Within PBEsol on r2SCAN+rVV10 geometries, a freestanding (011)-oriented Hf0.5Zr0.5O2 thin film 8 cation layers thick, cut from the ferroelectric orthorhombic Pca2_1 phase ([001] polar axis, Hf and Zr on alternating atomic planes, adsorption of 4 H2O per face plus transfer of 1 H⁺ from the positive to the negative face in each 37 Å² cell) (remark: not checked against measurements; some molecules are loosely bound and turn easily; sensitive to the arrangement of H) is found to have an E_vac at the face with positive polarisation charge referenced to E_vac at the face with negative polarisation charge of 1.19 eV.

a freestanding (111)-oriented ZrO2 thin film 5 cation layers thick, cut from the ferroelectric orthorhombic Pca2_1 phase (bulk P along [001], H2O surface density of 3 per 46 Å² on each of the two faces) was studied in r2SCAN+rVV10 (remark: not checked against measurements; sensitive to the arrangement of H), where its E_vac at the face with positive polarisation charge referenced to E_vac at the face with negative polarisation charge equals -1.73 eV and its ionization energy shift with respect to the bare film (referenced to the bulk band edge, average of both faces) equals -0.84 eV.

a free-standing (111) film of 5 cation layers cut from polar orthorhombic (Pca21) HfO2 (polar axis c, with 1 HCl taken up on each face per 45 Å² cell) was studied in r2SCAN+rVV10 (remark: not checked against measurements; sensitive to the arrangement of H), where its E_vac at the face with positive polarisation charge referenced to E_vac at the face with negative polarisation charge equals -2.36 eV and its ionization energy shift with respect to the bare film (referenced to the bulk band edge, average of both faces) equals 0.65 eV.

Within r2SCAN+rVV10, a freestanding GaN thin film with (0001) orientation and 6 cation layers derived from the wurtzite structure (P63mc) (2×2 supercell, 3 Cl⁻ adsorbed on the positive surface and as many H⁺ on the negative surface per 35 Å² cell) (remark: not checked against measurements; sensitive to the arrangement of H) is found to have an E_vac at the face with positive polarisation charge referenced to E_vac at the face with negative polarisation charge of 3.70 eV.